Task: estimate the r²SCAN+rVV10 result for the reaction O-AlMe2* + NH3 → O-AlMe(NH2)* + CH4 (co-reactant's ligand exchange; following O-H* + AlMe3 → O-AlMe2* + CH4; the grafted Al is bonded to one O and one OH of the surface) on α-cristobalite SiO2(101) with 4.9 single Si-OH groups per nm² (cell cross-section 1.63 nm² parallel to the surface).
Answer: lower bound on the magnitude of the imaginary frequency at the transition state 744 1/cm

Task: estimate the LAK on r²SCAN geometries result for a Zn atom (neighbours O at 1.89, 1.91, 1.99 and 2.05 Å; nearest metal Zn at 2.85 Å; 6.27 Å from the defect) at an O vacancy holding one H (charge 0; as H on metal; the missing O was bonded to 1 Ga and 3 Zn; nearest metals Ga at 1.7 Å, Zn at 2.2 Å, Zn at 2.3 Å, Zn at 2.7 Å and Zn at 3.3 Å) in amorphous Ga-Zn mixed oxide with a molar Ga-to-Zn ratio of 1:5 (remark: a learned potential made the glass; it may ionize in a larger cell; this form is never the stable one in HSE06).
Answer: s contribution to the local spin moment in the PAW sphere 0.003 electrons, p component of the local spin magnetization in the PAW sphere 0.003 electrons and on-site d spin population (PAW sphere) 0.002 electrons

Q: What does DD-RSH-CAM give for the Mo interstitial in cubic zinc telluride (F-43m) (remark: a lower state may be missing; a charge may not be stable; this method missed its lab check)?
A: The q_max (stable charge states) is 3 e.

Task: estimate the PBEsol ΔSCF on r²SCAN+rVV10 geometries result for a C atom (in C8H10O2Ru; bonded to 2 H, C and Ru; one of 2 alike) of the adsorbed product of the step Ru(dmbd)(CO)3 → Ru(dmbd)(CO)2* + CO* (dmbd = 2,3-dimethylbutadiene) on bare Mo(110) slab (surface coverage 0.89 nm⁻²) (remark: its lab check passed, but had no case like this; the product may have lower forms).
Answer: carbon 1s electron binding energy below the Fermi level after calibration against a single experimental peak 283.73 eV

Task: estimate the PBE0-D3(BJ)//ωB97X-D3(BJ) result for gaseous SeH(OiPr) (name: hydrido(isopropoxo)selenium) (remark: not checked against measurements).
Answer: vertical IE 8.93 eV, adiabatic electron affinity 0.71 eV and anion vertical electron detachment energy (VEDE) 2.24 eV

Q: What does rev-vdW-DF2 give for the transition state for diffusion of C into the Al/Sc-terminated Al3Sc(111) surface (1.1 C atoms/nm², between its most stable site on the surface and that up to 2.15 Å deep)?
A: The maximum host-atom displacement is 0.36 Å and the host strain energy E_strain is 0.48 eV.

Task: estimate the DFT (PBEsol) result for tetragonal ZrO2 (P42/nmc) (polar-phase (111) in-plane lattice, ε∥ = +1%, this phase in its lowest-energy epitaxial orientation) (remark: the same calculation in r2SCAN+rVV10 missed its lab check).
Answer: energy relative to the polar o-phase (Pca2_1) film 25.9 meV per formula unit

Q: What does DFT-LDA give for SrTiO3 in its perovskite form ((110) film at +0.5% biaxial strain, space group Cc, pseudocubic axes a ≤ b) (remark: not checked against measurements; functionals disagree on how polar it is; its symmetry isn't settled; omits the quantum motion that keeps real SrTiO3 non-polar)?
A: The mean polar displacement Δ_Ti along a is 0.006 Å, the b component of the average Ti polar displacement is 0.007 Å and the polar displacement parallel to c averaged over titanium sites is 0.006 Å.